1. orthorhombic Ba<sub>3</sub>GeSe<sub>5</sub> (No. 62): r2SCAN+rVV10 mean Bader charge (Ba) 1.47 e, mean Bader charge (Ge) 1.03 e, mean Bader charge (Se) -1.09 e
2. tetragonal Rb<sub>5</sub>AuBr<sub>4</sub> (No. 139): r2SCAN+rVV10 mean Bader charge (Rb) 0.83 e, mean Bader charge (Au) -0.79 e, mean Bader charge (Br) -0.84 e
3. SrRh4As3 (P4/mmm): r²SCAN mean Bader charge (Sr) 1.44 e, mean Bader charge (Rh) -0.21 e, mean Bader charge (As) -0.20 e
4. monoclinic C<sub>11</sub>H<sub>11</sub>BrN<sub>2</sub>O<sub>2</sub> (No. 4): r2SCAN+rVV10 mean Bader charge (C) 0.10 e, mean Bader charge (H) 0.11 e, mean Bader charge (O) -0.52 e, mean Bader charge (N) -0.51 e, mean Bader charge (Br) -0.22 e